Computed values

Calculations on AsGa4InP4(0 1 0) in Cm, no. 8 (slab thickness = 3.9 Å) with HSE06 yield an E_vac − E_VBM of 5.94 eV.